AlRuNi2C (P4/mmm)
functional: DFT (PBEsol)
bulk modulus B: 242 GPa

orthorhombic Ti₂CoAl₃ (Cmmm, no. 65)
functional: DFT (r2SCAN)
D(E) averaged from about 0.2 eV below to about 0.2 eV above E_F: 0.551 states/eV per atom
spin polarisation in the vicinity of the Fermi level: -19.75 %
maximum local spin moment: 1.689 μB

Sn3Ge6C (R3m)
functional: PET-OMAD-S (machine-learned potential)
formation energy from the elements: 0.40 eV per atom

trigonal Lu₃C₂ (P-3m1, no. 164)
functional: HSEsol+SOC
calculated VBM–CBM gap: 0.00 eV

TiIr2Ga (I4/mmm)
functional: MS1
remark: doubtful: it includes the strain energy of another functional's geometry
formation energy from the elements: -0.85 eV per atom

tetragonal AgAlSe₂ (P-4m2, no. 115)
functional: DFT (PBEsol)
remark: doubtful: it relaxed to a cell whose proportions differ from the given one's by over 8%
energy relative to the I-42d ordering: 32.83 meV per atom

rhombohedral SnSb₃ (R-3m, no. 166), +2% uniaxial deformation along [11-20]
functional: DFT (r2SCAN)
mean transverse strain ε_trans: -0.745 %

rhombohedral Ga₇P₂As₃Sb₂ (R3m, no. 160)
functional: DFT (PBEsol)
formation energy from the elements: -0.24 eV per atom

tetragonal K₂NbBr₄I₂ (I4/mmm, no. 139)
functional: SOGGA
D(E) averaged from about 0.2 eV below to about 0.2 eV above E_F: 0.889 states/eV per atom

KLuS2 (P63/mmc)
functional: TASK
average electron effective mass: 0.55 m₀

ReO3-type FeF₃ (Pm-3m, no. 221), parallel spins
functional: DFT (PBEsol)
a: 3.849 Å
ρ_calc: 3.285 g/cm^3
⟨d_NN⟩: 1.925 Å
measured: FeF3 (D0_12, R-3c): density = 3.52 g/cm³

Sc4Fe (I4/m)
functional: DFT (PBEsol)
D(E) averaged from about 0.2 eV below to about 0.2 eV above E_F: 1.010 states/eV per atom

TlAgMnSnCl6 (R3), on the lattice of TlAgMnSnBr6
functional: PBEsol+DMFT
largest screened d-shell local moment in the paramagnetic phase: 4.888 μB
largest instantaneous d-shell moment m_inst: 4.899 μB

tetradymite-type Sb2SeTe2 (R-3m), +1.8% shear strain between [1-100] and [0001]
functional: HSE06+D3
⟨d_NN⟩: 2.965 Å
distance from selenium to the closest atom in its first coordination shell: 2.991 Å
first-shell Se bond distance (max.): 2.997 Å

Li3UO4 (Cmmm)
functional: PBEsol+U
maximum local spin moment: 0.807 μB

scheelite CeVO₄
functional: DFT (PBEsol)
formation energy from the elements: -2.96 eV per atom